DFT results

formula, case, method, remark, result
"Hg0.3125Mg0.6875S0.0625Se0.9375/CdMgS (Cd fraction 0.4375) heterojunction, (001) orientation, at the in-plane lattice constant of InP", -, HSE06 + spin-orbit coupling, -, CBO (Cd0.4375Mg0.5625S relative to Hg0.3125Mg0.6875S0.0625Se0.9375) 0.492 eV; VBO (Hg0.3125Mg0.6875S0.0625Se0.9375 relative to Cd0.4375Mg0.5625S) 0.732 eV; calculated E_g(Hg0.3125Mg0.6875S0.0625Se0.9375) 1.913 eV; calculated E_g(Cd0.4375Mg0.5625S) 3.137 eV
SiGe(100) covered by yttrium dodecaboride, -, r²SCAN with HSE06 band edges, this method failed its lab check, φ_Bn 0.64 eV; φ_Bp 0.39 eV
B in the W matrix (T = 600 K), -, r²SCAN, -, grain-boundary segregation free energy ΔG_seg -3.833 eV; E_seg at the most stable site -4.645 eV; misfit volume ΔV 9.631 Å3
N-terminated diamond(110) covered by pentatungsten trisilicide, -, r²SCAN, -, energy per unit interface area 6.18 J/m^2
PrMg(100) on terbium arsenide (100), -, r²SCAN+rVV10, -, ideal work of separation (W_sep) 1.45 J/m^2; minimum atom–atom distance between film and substrate 2.96 Å; work function of PrMg minus that of TbAs -1.39 eV
Al in place of Si at the interface of C49-TiSi2(131) on Si(111), 1.3×10¹⁴ per cm², r²SCAN, an idealized interface; this method failed its lab check, "Schottky barrier height for electrons, φ_Bn 0.61 eV; SBH for holes 0.17 eV"
4H-SiC(000-1) covered by Nb3Pb, -, r²SCAN, -, energy per unit interface area 1.43 J/m^2
α-FeSi2 on Ga2AsSb(001), -, r²SCAN, -, energy per unit interface area 1.87 J/m^2
"silver aluminum sulfide (110) on top of silicon(110), coincidence cell 2", -, HSE06, this method missed its lab check, VBO (AgAlS2 relative to Si) -1.62 eV; CBO (AgAlS2 relative to Si) 0.44 eV
P-6m2 WN(10-10) on I4/mmm TiH2(101), -, r²SCAN+rVV10, -, ideal work of separation (W_sep) 2.13 J/m^2; minimum atom–atom distance between film and substrate 2.03 Å; work function of WN minus that of TiH2 0.98 eV
film of V3Pt on alumina, -, r²SCAN, a learned potential made the glass; this method failed a lab check: effective work function on HfO₂, "Φ_m,eff 4.325 eV"
Pm-3m LaPb3(100) on P42/mnm MgTa2O6(101), -, r²SCAN+rVV10, this method failed a lab check: work of separation, ideal work of separation (W_sep) 1.09 J/m^2
GaAs0.3125P0.6875/In0.0625Ga0.9375P on GaP(001), -, HSE06 + spin-orbit coupling, -, CBO (In0.0625Ga0.9375P relative to GaAs0.3125P0.6875) -0.007 eV; VBO (GaAs0.3125P0.6875 relative to In0.0625Ga0.9375P) 0.230 eV; calculated E_g(GaAs0.3125P0.6875) 1.939 eV; calculated E_g(In0.0625Ga0.9375P) 2.161 eV
F-43m InAs(110) on P21/c As2Se3(010), -, r²SCAN+rVV10, -, ideal work of separation (W_sep) 0.37 J/m^2; minimum atom–atom distance between film and substrate 2.94 Å; interfacial dipole energy 0.34 eV
MoCoTeO6 (2L), -, r²SCAN+rVV10, -, work of adhesion (W_ad) 0.542 J/m^2; shear stiffness 47.4 GPa/nm; vertical distance between the layers' facing surface atoms 1.274 Å
In-for-Ge/Si substitution at the C49-phase TiSi2(010)/Si0.5Ge0.5(001) interface, 1.62×10¹⁴ per cm², HSE06, a nearly equal site gives another shift; an idealized interface; the same calculation in r2SCAN failed its lab check, "Schottky barrier height for electrons, φ_Bn 0.80 eV; SBH for holes 0.13 eV"
I41/amd YSi2(001) on Im-3m Mo(100), -, r²SCAN+rVV10, -, ideal work of separation (W_sep) 4.47 J/m^2; minimum atom–atom distance between film and substrate 2.44 Å; work function of YSi2 minus that of Mo 0.53 eV
"Sr0.5Ca0.5Zr0.5Ti0.5O3/calcium zirconate heterojunction, (001) orientation, at the in-plane lattice constant of Sr0.5Ca0.5Zr0.5Ti0.5O3", -, a dielectric-dependent hybrid + spin-orbit coupling, -, VBO (Sr0.5Ca0.5Zr0.5Ti0.5O3 relative to CaZrO3) 0.252 eV; calculated E_g(Sr0.5Ca0.5Zr0.5Ti0.5O3) 4.692 eV; calculated E_g(CaZrO3) 6.200 eV
copper diselenide (010) on top of lanthanum oxyorthosilicate (10-1), -, r²SCAN+rVV10 with HSE06 band edges, this method failed a lab check: a barrier's change between two metals on one substrate, φ_Bn 4.21 eV; φ_Bp 2.04 eV
yttrium fluoride (111) (β-YF3 type)–copper(001) interface, -, r²SCAN+rVV10, -, interface spacing 2.00 Å
Zn0.6Ti0.4O1.4 on top of gallium nitride, -, r²SCAN, a learned potential made the glass, insulator density 4.396 g cm⁻³; optical permittivity of the dielectric 4.206
Cu(111) on Sr-ended SrVO3(001) (cubic perovskite structure), -, r²SCAN+rVV10, -, separation work 1.05 J/m^2; work of adhesion W_ad (at most 2γ_metal) 1.05 J/m^2; wetting angle 116 °
gallium(II) sulfide monolayer contacted by zirconium ditelluride, -, r²SCAN+rVV10 with HSE06 band edges, "this method failed a lab check: a barrier's change between two contacts, against spectra", φ_Bn 1.404 eV; φ_Bp 1.87 eV
AgYTe2(100) on top of titanium dioxide (100) (P4_2/mnm), -, r²SCAN+rVV10 with HSE06 band edges, -, VBO (AgYTe2 relative to TiO2) 2.87 eV; CBO (AgYTe2 relative to TiO2) 0.94 eV
InGaP2(110) covered by osmium dioxide, -, r²SCAN, -, energy per unit interface area -1.94 J/m^2
P4/nmm ZrSiSe(001) on I4/mmm ZrH2(101), -, r²SCAN+rVV10, -, ideal work of separation (W_sep) 0.91 J/m^2; minimum atom–atom distance between film and substrate 2.66 Å; work function of ZrSiSe minus that of ZrH2 1.08 eV
aluminum arsenide (001) covered by palladium monogermanide, -, r²SCAN, -, energy per unit interface area 0.85 J/m^2
OsAl2(001) on top of Zr3GeO8(001), -, r²SCAN+rVV10 with HSE06 band edges, -, VBO (OsAl2 relative to Zr3GeO8) 3.85 eV; CBO (OsAl2 relative to Zr3GeO8) -0.83 eV
"film of largely disordered Cr3Ba on hafnium oxide, with 7 interfacial O atoms per nm²", -, r²SCAN, a learned potential made the glass; this method failed its lab check, "Φ_m,eff 3.530 eV"
Ni3B on β-Ga2O3(100), -, r²SCAN with HSE06 band edges, this method failed its lab check, φ_Bn 0.21 eV; φ_Bp 3.98 eV
Fm-3m GeTe(110) on I4/mcm Ba3SiO5(112), -, r²SCAN+rVV10, -, ideal work of separation (W_sep) 0.55 J/m^2; minimum atom–atom distance between film and substrate 1.85 Å; interfacial dipole energy 2.15 eV
Fm-3m HfN(100) on P63/mmc Zr2InN(0001), -, r²SCAN+rVV10, -, ideal work of separation (W_sep) 2.52 J/m^2; minimum atom–atom distance between film and substrate 2.39 Å; work function of HfN minus that of Zr2InN -2.36 eV